With r²SCAN, we obtain for the point defect V(Zr)^{0} in ZrTiSb2 [P21, no. 4] (32-atom host supercell, chemical potentials taken from the elemental phases) a defect formation energy of 2.6 eV.